Computed values

When the initial uptake of methoxo(methyl)bis(methylcyclopentadienyl)hafnium after the inhibitor (dimethylamino)trimethylsilane (100 Pa; a full layer wherever it stays) on Cu(111) (clean) vs. a-HfO2 (6.7 OH nm⁻²) (precursor gas at 10 Pa) is calculated with transition-state theory on r²SCAN+rVV10 (no better than guessing on published processes) (remark: this method missed its lab check on sticking probabilities; first steps on ideal surfaces, not a film's selectivity; one patch of a glass that a learned potential made; the limits are for a further step that takes 1 s or no time; this approach missed its lab check on selectivity; uptake on Cu(111) may be too high; uptake on HfO2 is rough), the lower limit of log_10[R_uptake(Cu(111))/R_uptake(HfO2)] at 150 °C is 21.9, the lower limit of log_10[R_uptake(Cu(111))/R_uptake(HfO2)] at 250 °C is 17.6, the upper limit of log10 of the uptake rate on Cu(111) over that on HfO2 at 150 °C is 27.1 and the upper limit of log10 of the uptake rate on Cu(111) over that on HfO2 at 250 °C is 22.6.